DFT results

According to PBEsol, Si: the Si(001) surface with 1 As, 1 Si and 2 H added, structure bbfa18 has an energy relative to the starting structure of 0.20 eV.